{"compound": "β-Si3N4(0001) with a mixed termination of 6.0 NH and 6.0 F per nm²", "system": "etch step (*N)2(*NH)SiF + FNO(g) → (*N)2SiF2 + *NH(NO) (FNO breaking the Si-N back bond (to *NH)), 1.50 nm² cell", "method": "RPBE//r²SCAN+rVV10", "remark": "r2SCAN+rVV10 missed its lab check on barriers; a lower path may exist", "reaction barrier measured from the adsorbed initial state [eV]": 1.86, "E_TS (relative to separated reactants) [eV]": 1.94, "E_a,rev (from an intermediate) [eV]": 0.13, "overall activation energy (maximum energy increase from any state to any subsequent state) [eV]": 1.94}
{"compound": "A-type La2O3", "system": "O_i–Zr_La center, charge -1, atom: O with 1 Zr at 2.05 Å and 3 La at 2.49 to 2.57 Å, 2.0 Å from the defect", "method": "r2SCAN", "ground-state Bader charge of O [e]": -1.38, "Bader charge difference Δq of O (defective minus pristine crystal) [e]": -0.02}
{"compound": "amorphous mixed oxide of indium, gallium and zinc in the atomic proportions 2:1:3", "system": "In atom (with a share of the trapped electrons; neighbours O at 2.17, 2.31, 2.37 and 2.47 Å; nearest metal Zn at 3.21 Å; 1.79 Å from the defect) at an O vacancy with one H 2.6 Å away (charge -1; as H on metal; the missing O was bonded to 3 In and 1 Zn; the metals nearest to the vacant site are In at 1.8 Å, Zn at 2.3 Å, In at 2.3 Å, In at 2.6 Å and Zn at 2.8 Å)", "method": "HSE06 on r²SCAN geometries", "remark": "such values missed their lab check, which had only other elements; a learned potential made the glass; it may ionize in a larger cell; metals trap two of the electrons, and in HSE06 such forms are almost never as stable as charge +1", "¹¹⁵In quadrupole coupling C_Q (eQV_zz/h) [MHz]": -318, "EFG asymmetry parameter η": 0.17}
{"compound": "the aqueous cleavage of the Si-O bond of Si(OH)2F-OSiH3 (a cluster model of SiO2) by HF2⁻", "system": "no further explicit waters, etchant at 1 mol/L, associative path", "method": "ωB97M-V/C-PCM//B3LYP-D4", "remark": "this method missed its lab check; with so few waters the barrier may be far off", "Gibbs free energy barrier at 25 °C (largest rise from the reactants or any preceding minimum) [kJ/mol]": 36.6, "log10(k_Eyring/s⁻¹) per bond at 25 °C with 1 mol/L etchant": 6.4}
{"compound": "surface-bound O atom on a slab of TiSi(210) with Si and Ti in the top layer", "system": "axes b < c < a, the most weakly bound atom of an adsorbed layer of 5.1 O atoms/nm² (5 per cell), with the others left on the surface, most stable site", "method": "rev-vdW-DF2", "largest atomic displacement in the host lattice caused by all the cell's oxygen atoms together [Å]": 0.56, "lattice distortion energy of the host per cell, induced by all O atoms together [eV]": 1.81}
{"compound": "amorphous mixed oxide of indium, gallium and zinc in the atomic proportions 5:1:3", "system": "O atom (bonded to 2 In and 2 Zn; 3.37 Å from the defect) at interstitial H (charge +1; as a hydroxyl; nearest metals Zn at 2.4 Å, Zn at 2.5 Å, Zn at 2.5 Å, In at 2.6 Å and In at 2.7 Å)", "method": "r2SCAN", "remark": "such values missed their lab check; a learned potential made the glass; the structure isn't a minimum in HSE06; includes a lasting rearrangement of the glass; the sign means little, as η is near 1", "¹⁷O NMR quadrupolar coupling parameter C_Q [MHz]": 2.16, "EFG asymmetry parameter η": 0.97}
{"compound": "zinc-blende CSi", "system": "point defect Fe_Si, charge +2, 2 unpaired electrons, no free-carrier scattering, 1e20 defects/cm³, 300 K, relaxation-time approximation", "method": "PBEsol (partly with r²SCAN force constants) + T-matrix and Boltzmann transport", "remark": "the same calculation in r2SCAN missed its lab check on dopants that give free carriers; the defect's scattering is probably a little low; leaves out scattering by the defect's spin or reorientation; may not be converged in the phonon mesh; from a small supercell, whose images affect the defect strongly", "ν at 50% cumulative κ_L [THz]": 3.2, "Λ_ph at 50% cumulative κ_ph [nm]": 910}
{"compound": "adsorbate-free anatase TiO2(001)", "system": "etch step *Ti + *OH + HBr(g) → *Ti-Br + H2O(g) (HBr turning OH into H2O; once the site has reacted with 1 HBr), 1.28 nm² cell", "method": "RPBE//r²SCAN+rVV10", "remark": "not checked against measurements; a barrierless path may exist; a higher saddle may lie on the way; no saddle was found; the surface is metastable, as it has a lower form", "ΔE‡ relative to the initial state [eV]": 0.67}
{"compound": "low quartz (O2Si)", "system": "Zr_Si–As_Si center, net spin 0 μB at charge +1 and 1 μB at charge 0", "method": "DD-r²SCAN", "remark": "one charge is never the lowest (negative U); other motions may carry the capture; one vibration describes it poorly; such barriers missed their lab check, and real ones can be far lower", "Marcus barrier height for electron trapping at the defect with charge +1 [eV]": 0.10}
{"compound": "bixbyite In2O3", "system": "point defect Si_O, charge +4, Si relaxed off the site, like an interstitial beside a vacancy", "method": "HSE06", "d(Si–O) for the nearest O atom among the neighbours of Si and of its original site [Å]": 1.61, "Si–O stretching force constant for the nearest O among the neighbors of Si and of its initial site [eV/Å²]": 27.8, "Si–O distance for the 2nd nearest O atom among the neighbors of Si and of its initial site [Å]": 1.63, "k_stretch(Si–O) for the 2nd nearest O neighbouring Si or its starting site [eV/Å²]": 25.6, "3rd shortest Si–O distance, counting neighbors of Si and of its unrelaxed position [Å]": 1.63, "Si–O bond-stretching force constant (3rd closest O atom among the neighbours of Si and of its original site) [eV/Å²]": 24.3}
{"compound": "HCl-modified H:Si0.5Ge0.5(100)-(2×1) (3.3 added HCl/nm², originally one H per dimer atom)", "system": "recoil ejection of Cl from the surface, kick along the outward normal to the Cl atom, which has 1 Cl-Si bond to the surface and is outermost, 1.22 nm² cell at 0 K", "method": "r²SCAN+rVV10 on r²SCAN geometries", "remark": "not checked against measurements", "E_removal (neutral Cl to infinite separation, unrelaxed) [eV]": 4.52}
{"compound": "amorphous Ga-Zn oxide (Ga:Zn = 5:1)", "system": "Ga atom (bonded to 5 O; 4.00 Å from the defect) at interstitial H (charge +1; as a hydroxyl; nearest metals Ga at 2.4 Å, Zn at 2.6 Å, Ga at 2.6 Å, Zn at 3.1 Å and Ga at 3.1 Å)", "method": "LAK on r²SCAN geometries", "remark": "such values missed their lab check; a learned potential made the glass; includes a lasting rearrangement of the glass", "⁷¹Ga quadrupolar coupling constant C_Q [MHz]": 13.9}
{"compound": "a free-standing (001) film of 6 cation layers cut from monoclinic (P21/c) ZrO2", "system": "2×1 cell, bare, doped with 1 Mg for Zr and 1 O vacancy per 54 Å² cell, dopants in the middle layers", "method": "one-shot HSE06 on r²SCAN+rVV10 orbitals and geometries", "remark": "not checked against measurements; the doped film is only metastable", "Mg doping energy relative to NaCl-structure MgO as reactant and monoclinic ZrO2 as product [eV per Mg]": 1.464}
{"compound": "amorphous mixed oxide of indium, gallium and zinc in the atomic proportions 3:2:1", "system": "In atom (with a share of the trapped electrons; neighbours O at 2.13, 2.14, 2.37 and 2.54 Å; nearest metal In at 2.88 Å; 3.0 Å from the defect) at interstitial H (charge -1; as a hydroxyl; nearest metals Zn at 2.4 Å, Zn at 2.6 Å, Ga at 2.7 Å, In at 2.7 Å and In at 3.0 Å)", "method": "LAK ΔSCF on r²SCAN geometries", "remark": "not checked against measurements; a learned potential made the glass; metals trap two of the electrons, and in HSE06 such forms are almost never as stable as charge +1; includes a lasting rearrangement of the glass; without the cell's charged background, about 0.2 eV higher per unit of positive charge", "In 3d BE shift vs. mean In BE of the defect-free film [eV]": 0.09}
{"compound": "amorphous In-Ga-O with In:Ga = 1:2", "system": "O vacancy holding one H (charge 0; as H on metal; the missing O was bonded to 4 Ga; nearest metals Ga at 1.7 Å, Ga at 2.0 Å, Ga at 2.1 Å, Ga at 2.1 Å and Ga at 3.3 Å)", "method": "HSE06 on r²SCAN geometries", "remark": "not checked against measurements; a learned potential made the glass; this form is never the stable one in HSE06", "overall ESR hyperfine broadening from In, Ga and H nuclei (standard deviation σ) [mT]": 73.4, "residual In, Ga and H hyperfine-induced ESR width without the dominant nucleus (SD of the full spectrum about its centre) [mT]": 36.6, "unpaired-spin participation ratio relative to the cell size (about 180 atoms)": 0.038}
{"compound": "wurtzite AlN", "space_group": "P63mc", "system": "B on Al's site next to Ga on Al's site, charge +1, spin 1/2, about C1 symmetry, nucleus: Al with 4 N at 1.86 to 1.88 Å, 1.88 Å from the atom with the most spin, the lower in isotropic coupling's size of 2 such", "method": "HSE06", "remark": "the sign means little, as η is near 1", "²⁷Al C_Q [MHz]": 3.40, "EFG asymmetry parameter η": 0.98}
{"compound": "monoclinic HfO2", "space_group": "P21/c", "system": "point defect Rh_i, charge +2, spin 1/2, about Ci symmetry, nucleus: O with 1 Rh at 2.01 Å and 3 Hf at 2.16 to 2.19 Å, 2.01 Å from the atom with the most spin, mean of 2 alike", "method": "r²SCAN on HSE06 geometries", "remark": "in a test radical the isotropic part was over 25% off the all-electron value", "¹⁷O Fermi contact term [MHz]": -2.48, "¹⁷O anisotropic hfi parameter (A∥ − a)/2 [MHz]": -0.71}
{"compound": "(Ca, Nb)-codoped t-HfO2 (P42/nmc) with dopants on 6.25% and 12.5% of cation sites, respectively", "system": "stress-free, one quasi-random Hf26Nb4Ca2O64 cell", "method": "HSE06 on r²SCAN+rVV10 geometries", "remark": "not checked against measurements; the tetragonal cell is distorted, and is tetragonal only on average", "highest occupied electronic level measured from that of the polar Pca2_1 structure, with energies lined up at the anions [eV]": -0.06, "conduction band edge relative to that of the polar Pca21 phase, with levels aligned at the anions [eV]": 0.02}
{"compound": "the (22-43)[1-100] symmetric tilt grain boundary in hcp Zr", "method": "RPBE", "remark": "the same calculation in r2SCAN missed its lab check; may depend on the cell's size; the boundary is a wide layer", "grain boundary formation energy [J/m²]": 0.573}
{"compound": "bimolecular gas-phase exchange SiHCl(CH2CH3)2 + Zn(C2H5)2 → SiH(CH2CH3)3 + Zn(C2H5)Cl", "method": "ωB97X-D3(BJ)", "newly formed Si–C bond distance in product 1 [Å]": 1.88, "BO_Mayer(Si–C) of the new bond in product 1": 1.08, "Hirshfeld partial charge on the Si atom of the first product [e]": 0.34, "r_Zn–Cl (new bond in product 2) [Å]": 2.11, "Mayer bond index for the Zn-Cl bond formed in the second product": 1.02, "Zn Hirshfeld charge (product 2) [e]": 0.50}
{"compound": "CH3NH2(ads) → CH3NH(ads) + H(ads) on Ti5Si3(0001) with mixed Si/Ti termination", "method": "r²SCAN+rVV10//rev-vdW-DF2", "remark": "the same calculation in rev-vdW-DF2 missed its lab check; run without spin, with rev-vdW-DF2's change with spin added; the program warned about an electronic state", "barrier height from the adsorbed reactant to the transition state [eV]": 0.73, "apparent activation barrier, referenced to the gas-phase reactant [eV]": -0.80}
{"compound": "O-site Cl in amorphous In-Zn mixed oxide ([In]:[Zn] = 2:1)", "system": "at an O site originally bonded to Zn at 1.87 Å, In at 2.04 Å, Zn at 2.05 Å", "method": "HSE06 (relaxed in HSE06)", "remark": "a learned potential made the glass; not checked against measurements; one site in one model; includes a lasting rearrangement of the glass", "O vacancy filling energy relative to ½Cl2 (q = 0 empty, q = +1 filled, E_F at the CBM, negative if exothermic) [eV]": -2.37, "O vacancy filling energy relative to ½Cl2 (q = +2 empty, q = +1 filled, E_F at the CBM, negative if exothermic) [eV]": -3.27}
{"compound": "bilayer of a-HfO2 on top of a-InGa3Zn2O8", "system": "Hf atom (bonded to 1 F at 1.95 Å and 5 O at 1.98 to 2.40 Å; bonded to the added F; 0.6 Å into the amorphous HfO2 from the interface) at an O vacancy with added 2 F (charge 0; 1.4 Å into the amorphous InGa3Zn2O8 from the interface) in a stack", "method": "r²SCAN ΔSCF on HSE06 geometries", "remark": "atoms' shifts narrowly missed their lab check; one small model of the interface; includes a wider rearrangement of the stack; the frozen core made Hf's shifts 21% too large in test molecules", "Hf 4f binding energy shift relative to the average inside the defect-free amorphous HfO2 [eV]": 0.27}
{"compound": "clean Ge(111)-2x2, adatom model", "system": "reaction H2O(g) → OH* + H* (dissociative adsorption; OH goes to the Ge adatom and H to the Ge rest atom) at an adatom and the nearest rest atom (bare Ge and bare Ge), 1.66 nm² cell", "method": "transition-state theory on RPBE//r²SCAN+rVV10", "remark": "r2SCAN+rVV10 missed its lab check on barriers", "common logarithm of the barrier-crossing frequency per free site, in s⁻¹, from the gas at 1 Torr and 300 °C": -4.2, "common logarithm of the barrier-crossing frequency per free site, in s⁻¹, from the gas at 1 Torr and 400 °C": -3.2, "common logarithm of the barrier-crossing frequency per free site, in s⁻¹, from the gas at 1 Torr and 500 °C": -2.5}
{"compound": "Co", "space_group": "P63/mmc", "system": "[-12-10]-oriented step edge, as found on vicinal surfaces inclined toward (0001), on the (10-11) face, unreconstructed, terrace ending in a close pair of planes, one layer high, from the vicinal (20-23) surface with terraces 10.0 Å wide, lowest-energy edge termination in PBEsol, whose least coordinated atom is Co with 7 neighbours", "method": "RPBE on rescaled PBEsol geometries", "remark": "such dipoles came out smaller than the few measured ones", "step dipole moment per repeat unit (positive when it reduces the work function) [D]": 0.121}
{"compound": "bare (10-10)-oriented ruthenium surface", "system": "ordered monolayer of the amine C4H11N (R-NH2 → RNH2*, R = butyl), 3.49 molecules per nm², 2 per cell", "method": "rev-vdW-DF2", "remark": "this kind of calculation missed its lab check", "SAM thickness (uncoated surface's top atom to molecules' top atom, H atoms excluded) [Å]": 5.2}
{"compound": "Ga2O3 (amorphous)", "system": "Ga atom (bonded to 5 O; 3.98 Å from the defect) at interstitial H (charge -1; as H on metal; nearest metals Ga at 1.5 Å, Ga at 2.6 Å, Ga at 2.6 Å, Ga at 2.7 Å and Ga at 3.4 Å)", "method": "LAK on r²SCAN geometries", "remark": "such values missed their lab check; a learned potential made the glass; usually not the lowest form at this charge", "⁷¹Ga quadrupolar coupling constant C_Q [MHz]": -19.3}
{"compound": "a single B adatom on Al(110)", "method": "RPBE", "remark": "the same calculation in r2SCAN+rVV10 missed its lab check on barriers", "E_a for hopping along the fast-diffusion direction [eV]": 0.593, "adatom migration barrier for hopping in the second most favourable direction [eV]": 0.948}
{"compound": "step Rh(CH2CHCH2)(CO)2* + O* → Rh(CO)2* + CH2CH(CH2)O* on Rh(211) with a preadsorbed O coverage of 7.5 nm⁻²", "system": "1.07 nm² cell", "method": "rev-vdW-DF2", "remark": "the layer rearranges into a higher form than its reference, and a lower one may exist; the barrier may be too low, as DFT didn't follow the whole path; DFT didn't follow the whole path", "Rh-C separation at the saddle point for the dissociating bond [Å]": 2.23, "d_TS(C-O), forming bond [Å]": 1.44, "magnitude of the imaginary frequency at the transition state in the rigid-slab approximation [cm-1]": 109, "transition-state net Bader charge of the adsorbate [e]": -0.54, "ZPE(TS) − ZPE(reactant state) [eV]": -0.02}
{"compound": "InP", "system": "P_In–Mg_In center, charge +1, Cs symmetry", "method": "RPBE at r²SCAN's lattice", "remark": "further local modes may be missing", "mean separation of the defect's phosphorus atom from 4 neighbouring phosphorus atoms in a cell of 64 lattice sites sampled at one k-point [Å]": 2.260, "⟨d(Mg–P)⟩ (defect Mg, 3 neighbors, 64-site cell, 1 k-point) [Å]": 2.502}
{"compound": "baddeleyite (O2Zr)", "system": "point defect C_i, net spin 1 μB at charge +3 and 0 μB at charge +2, in a metastable form at charge +2", "method": "DD-r²SCAN", "remark": "one charge is never the lowest (negative U); such values missed their lab check", "vertical emission energy for recombination of a conduction band electron with the defect in charge state +3 [eV]": 1.20, "vertical photoionisation energy for electron release from charge state +2 [eV]": 4.90}
{"compound": "amorphous In-Ga-Zn oxide (In:Ga:Zn = 3:1:1)", "system": "O atom (neighbours Ga at 1.90 Å (which has 5 O), Ga at 1.90 Å (4 O), In at 2.09 Å (4 O); 4.33 Å from the defect) at an O vacancy holding one H (charge 0; as H on metal; the missing O was bonded to 1 In and 3 Zn; nearest metals Zn at 2.0 Å, Zn at 2.0 Å, In at 2.2 Å, Zn at 2.8 Å and In at 3.0 Å)", "method": "LAK on r²SCAN geometries", "remark": "not checked against measurements; a learned potential made the glass; it may ionize in a larger cell; this form is never the stable one in HSE06", "Fermi contact coupling A_iso of ¹⁷O [MHz]": -72.4, "oxygen-17 principal hyperfine parameter A of smallest magnitude [MHz]": -64.9, "¹⁷O hyperfine principal value (intermediate in magnitude) [MHz]": -65.1, "largest-magnitude principal value of the ¹⁷O hyperfine tensor [MHz]": -87.1}